First-principles data

## CrTaTe4 (P2/m)
LDA results
magnetic moment: 0.39 μ_B/atom

## K$_{2}$V$_{5}$O$_{13}$ (I4mm)
r²SCAN results
magnetic moment: 0.05 μ_B/atom

## LiFeS2O8 (C2/m), at 4 GPa
PBEsol0 results
magnetic moment: 0.42 μ_B/atom

## Fe4SnGe7 (Amm2), +1% biaxial strain in the (100) plane
LDA results
magnetic moment: 0.44 μ_B/atom